crystal & case & method & remark & result \\
\hline
cubic yttrium sesquioxide & V$_{O}$–F$_{O}$ pair, charge 0, spin 1/2, about C1 symmetry, nucleus: O with 4 Y at 2.21 to 2.29 Å, 4.4 Å from the atom with the most spin & hybrid DFT (HSE06) & the sign means little, as η is near 1 & quadrupolar coupling constant χ of oxygen-17 1.08 MHz; electric field gradient asymmetry parameter 0.93 \\
amorphous 5:1:6 indium-gallium-zinc oxide & O atom (bonded to 1 Ga and 2 Zn; 3.88 Å from the defect) at interstitial H (charge -1; as a hydroxyl; nearest metals Zn at 2.4 Å, In at 2.4 Å, Zn at 2.4 Å, In at 2.5 Å and Zn at 2.9 Å) & LAK on r2SCAN geometries & such values missed their lab check; a learned potential made the glass; the structure isn't a minimum in HSE06; it may ionize in a larger cell; metals trap two of the electrons, and in HSE06 such forms are almost never as stable as charge +1 & nuclear quadrupole coupling constant C_Q of ¹⁷O 5.11 MHz \\
reaction Hf(N(CH3)2)3* → Hf(N(CH3)2)2* + N(CH3)2* on Si-terminated HfSi(210) (axes b < c < a) & - & optB88-vdW//rev-vdW-DF2 & the same calculation in rev-vdW-DF2 missed its lab check; the saddle has no imaginary mode on a rigid slab & E$_{TS}$ − E$_{IS}$, with the adsorbed reactant as initial state 1.34 eV \\
Mg diffusion along the coincidence interface of Mo(001) with TiN(001) & matched at 8:9 surface cells, rotated by 45°, TiN strained by -0.7% and -0.7% & RPBE & the same calculation in r2SCAN missed its lab check; an idealized interface & relative energy of substitutional Mg, referenced to the most stable Mg state there 0.00 eV; energy of the Mg_Mo–v_Mo pair above the most favourable Mg configuration there 0.38 eV; relative energy of the Mg interstitial or interstitialcy, referenced to the most stable Mg state there 1.65 eV \\